Computed values

BaMgAu, (101) film, about 12 Å thick (on the ordered crystal's own axes), with Si for the outermost Au by HSE => N(E) within ~0.2 eV of E_F 0.544 states/eV per atom
beta-BeH2O2 by HISS => theoretical max. energy gap near E_F 8.559 eV, theoretical energy gap between occupied and unoccupied states 8.559 eV
monoclinic Ni3Pt2Fe2 (C2/m) by GGA-PBEsol => N(E) within ~0.4 eV of E_F 1.162 states/eV per atom, spin polarization near the Fermi level -53.88 %, largest atomic spin magnetic moment 2.760 Bohr magnetons
hexagonal YFBr2 (P63/mmc), two-dimensional structure, 1 layer by r2SCAN+D3(BJ) => VBM depth below vacuum 7.86 eV
La4Y4Sc (I4/mmm) by GGA-PBEsol => cell volume per atom 31.7 A^3/atom
cubic ordered Sr0.125Ca0.875 (Fm-3m), Y on the Sr site, 1 in 4 by GGA-PBEsol => N(E) within ~0.4 eV of E_F 1.268 states/eV per atom
orthorhombic W3NbS6Se2 (Imm2), Sb on the Se site, 1 in 4 by PET-MAD-S 1.6 (machine-learned potential) (remark: doubtful: it includes the strain energy of another functional's geometry) => substitution energy E_sub 1.75 eV
cubic In4IrCo3Fe4Ti4 (P-43m) by OFR2 (remark: doubtful: it includes the strain energy of another functional's geometry) => formation energy -0.24 eV atom⁻¹
Sc2CoSi2 (P4/mbm), (100) surface, 9.1 Å film by GGA-PBEsol => N(E) within ~0.2 eV of E_F 0.778 states/eV per atom
cubic calcium difluoride (CaF2) (Fm-3m), W on the Ca site, 1 in 8 by r2SCAN+D3(BJ)-ATM => substitution energy E_sub 11.02 eV
monoclinic ordered GaP0.25As0.75 (Pm), Te on the As site (site 5 of 6), 1 in 12 by r2SCAN+rVV10+SOC (remark: doubtful: it includes the strain energy of another functional's geometry) => substitution energy E_sub 1.42 eV
monoclinic InAgTi (C2/m) by HSE => N(E) within ~0.2 eV of E_F 0.353 states/eV per atom, spin polarization near the Fermi level 22.29 %, largest atomic spin magnetic moment 1.064 Bohr magnetons
tetragonal Co5Mn (P4/mmm), (101) slab, 11.9 Å film by GGA-PBEsol (remark: doubtful) => N(E) within ~0.2 eV of E_F 1.335 states/eV per atom, spin polarization near the Fermi level -37.15 %, largest atomic spin magnetic moment 1.837 Bohr magnetons
rhombohedral Al4InAsSb4 (R3m), Sn on the In site, 1 in 4 by SOGGA11 => theoretical max. energy gap near E_F 0.229 eV, theoretical energy gap between occupied and unoccupied states 0.000 eV
tetragonal Co2CuTe4 (I41/amd), P on the Te site, 1 in 16 by MACE-MPA-0 (machine-learned potential) => substitution energy E_sub 0.33 eV
hexagonal Hf5Si3 (P63/mcm), Be on the Si site, 1 in 12 by r²SCAN => lattice parameter a 7.845 angstrom, cell length c 5.493 angstrom, doped-site bond distance d_avg, averaged over the 11 nearest neighbours 2.863 angstrom, relative change in volume per atom -0.282 %